Computed values

| crystal | symmetry | case | method | remark | result |
|---|---|---|---|---|---|
| Ga2InAg3Te6 | No. 5 | - | HSE06 | doubtful: it includes the strain energy of another functional's geometry | mixing energy relative to AgGaTe2 and AgInTe2 in the P-4m2 structure -1.127 meV atom⁻¹ |
| BSi2P | No. 122 | - | PET-MAD-S 1.6 (machine-learned potential) | - | lowest zone-centre optic mode frequency (negative when imaginary) 213.2 1/cm |
| Mg5SSe4 | Immm | +3.6% uniaxial strain along [010], other dimensions held | HSE06 | - | calculated energy gap 2.60 eV |
| Fe2P-type Pt2Ge | No. 189 | - | PET-OMat-S (machine-learned potential) | - | E_form -0.35 eV per atom |